Computed values

## Mg<sub>3</sub>Ni<sub>3</sub>MnO<sub>8</sub> (R-3m)
r2SCAN+U results
formation energy: -2.1 eV/atom

## SnIrTe (P21/c)
HSE06 results
calculated VBM–CBM gap: 0.9 eV